Relaxed structures from a DFT study of these cases:
- the reaction Li* + F* → Li vacancy + LiF(g) at a top Li atom (originally bonded to 5 F) on LiF(100)
- the reaction Li* + F* + 2 N2H4(g) → Li vacancy + LiF(N2H4)2(g) at a top Li atom (originally bonded to 5 F) on LiF(100)
- the etch reaction LiF(s) + 2 N2H4(g) → LiF(N2H4)2(g) of bulk LiF (Fm-3m)
- a top Li atom (originally bonded to 5 F) carrying 1 N2H4 on LiF(100)

They can include metastable forms and reference structures, such as a clean host or a free molecule. Learned potentials proposed many of the starting structures, and made any amorphous part.

A molecule (1 F, 8 H, 1 Li and 4 N atoms), relaxed in r2SCAN+rVV10:
14
pbc="F F F"
Li 0.726 -0.055 1.066
F 1.841 -0.419 -0.149
N -0.84 -1.288 0.626
N -0.141 -2.364 -0.042
H -1.545 -1.707 1.219
H -1.315 -0.681 -0.041
H -0.647 -2.631 -0.881
H 0.749 -1.947 -0.332
N 0.15 1.854 0.51
N -0.023 1.422 -0.862
H 0.898 2.54 0.59
H -0.707 2.313 0.795
H 0.106 2.207 -1.493
H 0.749 0.756 -1.007

A molecule (1 F, 8 H, 1 Li and 4 N atoms), relaxed in r2SCAN+rVV10:
14
pbc="F F F"
Li -0.164 0.076 -0.233
F 0.532 0.572 1.222
N 1.406 0.155 -1.552
N 2.055 1.294 -0.939
H 1.96 -0.692 -1.449
H 1.342 0.342 -2.545
H 1.775 1.249 0.049
H 3.062 1.188 -0.994
N -2.032 -0.556 0.336
N -1.6 -1.102 1.605
H -2.58 -1.27 -0.129
H -2.644 0.247 0.464
H -0.786 -0.533 1.866
H -2.326 -0.97 2.302
